Formula & Space group & System & Functional & Near-Fermi-level density of states (DOS, window half-width ≈ 0.4 eV) [states/eV per atom] \\
\hline
YCuAl intermetallic & #189 & v_Cu⁰ center (next to 3 Al and 6 Y), simulation box of 27 atoms & HSE06 & 0.473 \\
AsS2 & #164 & - & r2SCAN+D3(BJ) & 0.422 \\